Crystal; Symmetry; Case; measured; Method; Remark; Result
TiAg2Cl6; R-3; -; -; rev-vdW-DF2; -; frequency of the lowest Γ-point optical mode (negative values denote imaginary frequencies) 19.90 cm⁻¹
Bi2CoLa4; Cmmm; -; -; PBEsol; -; frequency of the lowest Γ-point optical mode (negative values denote imaginary frequencies) 31.47 cm⁻¹
C5As4; R3c; -; -; rev-vdW-DF2; -; frequency of the lowest Γ-point optical mode (negative values denote imaginary frequencies) 16.33 cm⁻¹
ZnCu2W; P4/mmm; -; -; HSE06; -; frequency of the lowest Γ-point optical mode (negative values denote imaginary frequencies) 111.4 cm⁻¹
CHN; I4mm; at 4 GPa; -; r2SCAN+D3(BJ); -; frequency of the lowest Γ-point optical mode (negative values denote imaginary frequencies) 299.6 cm⁻¹
C46H54Si2; P-1; at 2 GPa; -; PET-MAD-S 1.6+D3(BJ) (machine-learned potential); -; frequency of the lowest Γ-point optical mode (negative values denote imaginary frequencies) -35.67 cm⁻¹
Al6MnBa; P4/mmm; -; -; MACE-MPA-0 (machine-learned potential); -; frequency of the lowest Γ-point optical mode (negative values denote imaginary frequencies) 82.15 cm⁻¹
AgLaOSe; P4/nmm; -; -; r2SCAN; -; frequency of the lowest Γ-point optical mode (negative values denote imaginary frequencies) 41.58 cm⁻¹
NbP6O12; R-3; -; -; SevenNet-l3i5 (machine-learned potential); -; frequency of the lowest Γ-point optical mode (negative values denote imaginary frequencies) 15.33 cm⁻¹
ZnCoNb2; P4/mmm; -; -; PBEsol; -; frequency of the lowest Γ-point optical mode (negative values denote imaginary frequencies) 135.7 cm⁻¹
GaLaCaGe; Amm2; -; -; HSE06; -; frequency of the lowest Γ-point optical mode (negative values denote imaginary frequencies) 99.87 cm⁻¹
InCuMg2S4; I-42m; -; -; MACE-MPA-0 (machine-learned potential); -; frequency of the lowest Γ-point optical mode (negative values denote imaginary frequencies) 77.24 cm⁻¹
CaC2; I4/mmm; at 8 GPa; CaC2 (tetragonal, I4/mmm) at ambient pressure: refractive index 1.75 (at 589 nm, 298 K); PBEsol; -; "frequency of the lowest Γ-point optical mode (negative values denote imaginary frequencies) 298.0 cm⁻¹; mean clamped-ion dielectric constant 4.636; directionally averaged long-wavelength refractive index 2.153"
In4AuCo2Ti4; P2/m; -; -; SevenNet-l3i5 (machine-learned potential); -; frequency of the lowest Γ-point optical mode (negative values denote imaginary frequencies) 44.50 cm⁻¹
TaSrBr7; P21/m; -; -; PET-MAD-S 1.6 (machine-learned potential); -; frequency of the lowest Γ-point optical mode (negative values denote imaginary frequencies) 23.38 cm⁻¹
Co3Cr; Pmmn; -; -; PBEsol; doubtful; frequency of the lowest Γ-point optical mode (negative values denote imaginary frequencies) 162.6 cm⁻¹